crystal, symmetry, case, functional, remark, result
interstitial Ge near the interface of HfO2/SiO2 on Si0.75Ge0.25(001) strained to Si, -, "0.3 Å into the Si0.75Ge0.25 from interface 4, the lower (001) face of Si0.75Ge0.25 against SiO2, bonded to 3 Ge + 2 Si at charge +2, bonded to 1 Ge + 1 H + 1 Si at charge -1", DFT-HSE06, one site in one model, "net spin moment (charge state +2) 0.00 μB; length of the Ge atom's shortest bond, to Si (charge state +2) 2.636 Å; intrinsic atomic orbital (IAO) charge of the Ge atom (charge state +2) 0.40 e"
reaction CH3OH* → CH3* + OH* on Ru(0001) precovered with 1.3 hfac per nm², -, "1.59 nm² cell, hfac: hexafluoroacetylacetonate", r²SCAN+rVV10//rev-vdW-DF2, not checked against measurements, reaction energy (each species adsorbed separately) -0.84 eV
wurtzite aluminum nitride, "P6_3mc, #186", "complex of substitutional Zr on the Al site and substitutional Ge on the Al site, charge -1, spin 1/2, about Cs symmetry, nucleus: Al with 4 N at 1.88 to 1.90 Å, 5.3 Å from the atom with the most spin, mean of 2 alike", PBEsol on HSE06 geometries, the isotropic part lacks core polarization, isotropic ²⁷Al hyperfine coupling a 9.76 MHz; axial ²⁷Al hyperfine coupling b (A∥ = a + 2b) 0.60 MHz
gaseous ScOCl, -, name: chlorooxoscandium, G0W0@ωB97X-D3(BJ)//ωB97X-D3(BJ), not checked against measurements, "binding energy of occupied level 7 (counted from the highest, with levels of like energy grouped) 25.8 eV; binding energy of occupied level 8 (counted from the highest, with levels of like energy grouped) 39.1 eV"
"amorphous mixed oxide of indium, gallium and zinc in the atomic proportions 2:1:3", -, "O atom (bonded to 2 In and 1 Ga; 2.73 Å from the defect) at an O vacancy (charge +2; the missing O was bonded to 3 In and 1 Ga; nearest metals In at 2.2 Å, In at 2.3 Å, In at 2.5 Å, Ga at 2.6 Å and Ga at 3.1 Å)", LAK on r²SCAN geometries, such values missed their lab check; a learned potential made the glass, quadrupole coupling C_Q of ¹⁷O 4.45 MHz
"C substituting for O, with F added, near the a-SiO2/a-InGaZnO4 interface", -, "in the amorphous InGaZnO4, 1.7 Å away from interface 1", DFT-HSE06, one site in one model; one charge is only metastable; the glass itself may hold the carrier; the passivant doesn't stay bonded at the defect; includes a wider rearrangement of the stack; this method missed its lab check, transition level above valence band of amorphous InGaZnO4 (+1/0) 2.67 eV; transition level above valence band of amorphous InGaZnO4 (0/-1) 2.66 eV
"loss of one N atom from adsorbed N2O to the Mo(110) surface, leaving NO* and N*, at a C6H6 precoverage of 1.7 per nm²", -, 1.75 nm² surface supercell, harmonic transition-state theory on RPBE//rev-vdW-DF2, "the barrier may be too high, as the path starts above the reactants' lowest state; the layer rearranges into a higher form than its reference, and a lower one may exist; a lower path, on which other bonds change too, may exist", "log10 of the backward rate constant in s⁻¹ (300 °C, per site at unit coverages) -10.6; log10 of the reaction probability per collision from the gas (300 °C, if the layer doesn't block it) 0.0"
reaction WH2Cp2(g) + 26 O3(g) → W(s) + 10 CO2(g) + 26 O2(g) + 6 H2O(g), -, -, optB88-vdW//rev-vdW-DF2, "this method missed its lab check, putting depositions too far uphill", electronic reaction energy -90.90 eV; reaction free energy with each gas at 1 bar (200 °C) -100.69 eV; reaction free energy with each gas at 1 bar (300 °C) -102.87 eV; reaction free energy with each gas at 1 bar (400 °C) -104.99 eV